Formula; Symmetry; Functional; Magnetization M [μB per atom]
orthorhombic Bi2Sn2S5; Pnma; rev-vdW-DF2; 0.00